DFT results

compound & space group & system & theory & remark & result & measured \\
\hline
Hf2Ta3Mo3C8 & P1 & neutral Ta vacancy (site 3 of 3), 32-atom cell, from the pure elements & HSE & doubtful: it includes the strain energy of another functional's geometry & defect formation energy 4.72 eV & - \\
Fe$_{4}$LuGe$_{2}$ & P4$_{2}$/mnm, No. 136 & (100) surface plane, 7.0 Å film & GGA-PBEsol & - & surface energy 2.19 J/m² & - \\
AuLa$_{3}$O$_{6}$ & P2/m, No. 10 & - & r²SCAN & - & median energy of the optical transitions 7.811 eV & - \\
V7Co & Im-3m & Ti substituting for V (next to 8 V), 1 in 28 & GGA-PBEsol & - & density of states within about 0.4 eV of the Fermi level 1.329 states/eV per atom & - \\
Al$_{2}$O$_{3}$ & Cm, No. 8 & neutral Al vacancy, 30-atom cell & GGA-PBEsol & - & net spin moment of the cell 3 μB; largest spin moment on one atom 0.848 μB & - \\
L21 AlCo$_{2}$Ta & - & - & HSE & - & net moment 0.50 μB per atom & saturation moment per atom = 0.375 μB (L2_1) \\
ScSrAs & I4/mmm, No. 139 & (100) surface plane, 8.7 Å film & r²SCAN & - & density of states within about 0.2 eV of the Fermi level 0.972 states/eV per atom & - \\
MoNbS$_{3}$Se & - & substitutional Br impurity at the Se site in a sheet, 1 in 6 & r²SCAN & doubtful & work function 5.77 eV & - \\
GaMgAs & C2, No. 5 & (100) surface plane, 7.4 Å film & DFT-LDA & - & calculated smallest direct gap 0.182 eV & - \\
La3InO6 & Cmc21 & S substituting for O (site 4 of 4), 1 in 24 & r²SCAN & - & calculated widest gap near the Fermi level 3.006 eV; calculated gap between filled and empty levels 3.006 eV & - \\
Cu$_{2}$SiTe$_{3}$ & Imm2, No. 44 & - & SevenNet-l3i5 (machine-learned potential) & - & volume 26.6 Å³ per atom & - \\
Al$_{2}$Rh$_{2}$Ca & P4/mbm, No. 127 & (100) surface plane, 11.1 Å film & r²SCAN+rVV10 & - & density of states within about 0.2 eV of the Fermi level 0.375 states/eV per atom & - \\
ZrVCN & R$\bar{3}$m, No. 166 & - & HSE & - & calculated band gap 0.00 eV & - \\
InPbCsCl$_{6}$ & P312, No. 149 & - & WC & - & calculated band gap 3.33 eV & - \\
AgAu$_{6}$Mg & P$\bar{6}$m2, No. 187 & substitutional Li impurity at the Au site (site 2 of 2), 1 in 18 & optB86b-vdW & doubtful: it includes the strain energy of another functional's geometry & substitution energy -0.89 eV & - \\
Zn$_{2}$Hg$_{2}$CdS$_{5}$ & Cm, No. 8 & - & HSE & - & mean distance from Hg to its 4 nearest neighbours 2.554 Å; mean distance from Cd to its 4 nearest neighbours 2.540 Å & - \\